Calculated properties

At the DFT-HSE06 level, BiTaO4 (space group C2/c) (remark: without LO-TO splitting) shows a top zone-centre optical mode of 915 cm^-1.
At the r2SCANh level, ordered ZnTe0.75S0.25 (space group Pmn2_1, No. 31) (remark: without LO-TO splitting) shows a top zone-centre optical mode of 293 cm^-1.
At the DFT-r2SCAN level, Ca2HfZrS6 (space group P21/c) (remark: without LO-TO splitting) shows a top zone-centre optical mode of 410 cm^-1.
According to r2SCAN+U, barium strontium manganese oxide (BaSr3Mn4O12) (space group Im-3m, No. 229) (remark: without LO-TO splitting) has a top zone-centre optical mode of 730 cm^-1.
At the r2SCANh level, lanthanum indium nitride (La2InN3) (space group C2/c, No. 15) (remark: without LO-TO splitting) shows a top zone-centre optical mode of 728 cm^-1.
According to DFT-r2SCAN, BaLaScZrO6 (space group R3, No. 146) (remark: without LO-TO splitting) has a top zone-centre optical mode of 737 cm^-1.
At the DFT-r2SCAN level, Na2NiTiO4 (space group P2/m) (remark: without LO-TO splitting) shows a top zone-centre optical mode of 617 cm^-1.
According to r2SCAN+U, Na4CrSbO6 (space group C2, No. 5) (remark: without LO-TO splitting) has a top zone-centre optical mode of 608 cm^-1.